DFT results

Within r²SCAN+rVV10, a surface Mo atom (bonded to 10 Mo, and to 2 O of the adsorbate; 0.1 Å above the adsorbate-free surface's top heavy atom) beside reacted SO2 (split into 2 × O (on Mo) and S (on Mo)) on clean (110) surface of molybdenum (adsorbed at a surface density of 0.89 × 10¹⁴ per cm²) (remark: other products may be lower) is found to have a lower end of the Mo–Mo bond-length range of 2.69 angstrom, a maximum bond distance r_max(Mo–Mo) of 3.20 angstrom, a shortest Mo(surface)–O(adsorbate) bond length of 2.04 angstrom and a maximum bond length r_max(Mo–O_ads) of 2.06 angstrom.
the reaction Ru(EtCp)2* + O* → Ru(EtCp)* + cyclo[C(CH2CH3)CHCH(O)CHCH]* on Ru(10-11) was studied in optB88-vdW//rev-vdW-DF2 (remark: this method puts whole depositions too far uphill), where its ΔE of reaction with adsorbates at infinite separation equals -1.84 eV.